First-principles data

formula, space group, case, method, remark, result
YHfF7, "P21, No. 4", -, HSE06, -, computed least direct gap 9.24 eV
Ga2VO4(AsO4), "Amm2, No. 38", -, HSE06, -, computed least direct gap 4.68 eV
Li2H4SeO6, "C2/m, No. 12", -, HSE06, -, computed least direct gap 4.96 eV
SrHf(BO3)2, "R-3c, No. 167", -, HSE06, -, computed least direct gap 7.22 eV
Cd6(OH)S5Cl, P21/m, -, HSE06+D3, -, computed least direct gap 2.34 eV; computed band gap with spin-orbit coupling 2.33 eV; density 4.76 g/cm³; energy above competing phases 31 meV/atom
Zn2Al2Se5, Cmc21, -, HSE06, -, computed least direct gap 2.75 eV
Nd2Si2O7, "P41212, No. 92", -, HSE06, 4f levels left out, computed least direct gap 6.29 eV; computed band gap with spin-orbit coupling 6.22 eV
Zn2Ga2O5, R3m, -, r2SCAN, -, computed least direct gap 1.69 eV
(SF6)(F2), C2/c, -, HSE06, -, computed least direct gap 6.36 eV
BaSrTeO5, "Pnma, No. 62", -, HSE06, -, computed least direct gap 3.60 eV
BiIn2O2F5, "Pnma, No. 62", -, HSE06, -, computed least direct gap 3.51 eV; computed band gap with spin-orbit coupling 3.31 eV
NaScS2, "R-3m, No. 166", -, r2SCAN+rVV10, -, computed least direct gap 2.82 eV
FeTaO4, "P2/c, No. 13", -, HSE06, -, computed least direct gap 3.68 eV; density 7.65 g/cm³
Cs2Li3WAs3Se, "Pc, No. 7", -, HSE06, -, computed least direct gap 1.69 eV; computed band gap with spin-orbit coupling 1.15 eV
PbTcO3, "Cmc21, No. 36", -, r2SCAN, -, computed least direct gap 1.60 eV
2H-CuAlO2, -, -, HSE06, -, computed least direct gap 3.94 eV
Ga3W2S7, "P-6, No. 174", -, HSE06+D3, -, computed least direct gap 2.32 eV; computed band gap with spin-orbit coupling 1.90 eV; density 5.66 g/cm³; energy above competing phases 25 meV/atom
KGaO2, "Pbca, No. 61", -, HSE06, -, computed least direct gap 4.98 eV; computed band gap with spin-orbit coupling 4.98 eV
Cd5ZnO6, C2/m, -, HSE06, -, computed least direct gap 1.07 eV
Sc2Th3N6, "C2/m, No. 12", -, HSE06, -, computed least direct gap 2.19 eV; computed band gap with spin-orbit coupling 1.97 eV
rhombohedral CaUO4, -, -, r2SCAN+rVV10, -, computed least direct gap 2.77 eV
ordered K0.5Na0.5C, "Pnma, No. 62", -, HSE06, -, computed least direct gap 5.55 eV
Ba3NiO4, "R-3c, No. 167", -, r2SCAN, -, computed least direct gap 1.17 eV
Pb3VO4(PO4), R3, no spin, r2SCAN+rVV10, -, computed least direct gap 3.53 eV
CaSn2O5, "Cmcm, No. 63", -, HSE06, -, computed least direct gap 3.36 eV; density 5.23 g/cm³; energy above competing phases 80 meV/atom
ordered Cd0.75Zn0.25Te, "I-42m, No. 121", -, HSE06+D3, -, computed least direct gap 1.83 eV; computed band gap with spin-orbit coupling 1.52 eV; density 5.95 g/cm³; energy above competing phases 2 meV/atom
PrBr2Cl, "P21/m, No. 11", -, HSE06, 4f levels left out, computed least direct gap 4.67 eV; computed band gap with spin-orbit coupling 4.54 eV
Ba10Au3I17, "P21/m, No. 11", -, HSE06, -, computed least direct gap 2.10 eV
spinel Na2WO4, -, -, HSE06, -, computed least direct gap 6.75 eV
Ba2CdZnTe4, I-42m, -, HSE06, -, computed least direct gap 1.81 eV; computed band gap with spin-orbit coupling 1.44 eV
Cs2NaYH6, "Fm-3m, No. 225", -, HSE06, -, computed least direct gap 4.01 eV; density 3.19 g/cm³
B4As3P, "Pmn21, No. 31", -, HSE06, -, computed least direct gap 1.77 eV; computed band gap with spin-orbit coupling 1.62 eV; density 4.76 g/cm³; energy above competing phases 30 meV/atom